DFT results

Within r²SCAN + defect scattering theory, P substituting for V in an off-center position in Si2V (P6222, no. 180) (remark: not checked against measurements; only the initial slope, as a whole at.% may add far less) is found to have a residual resistivity in the dilute limit (averaged over directions) of 72.4 μΩ cm per at.%, a residual resistivity in the dilute limit (along a) of 92.2 μΩ cm per at.% and a residual resistivity in the dilute limit (along c) of 32.9 μΩ cm per at.%.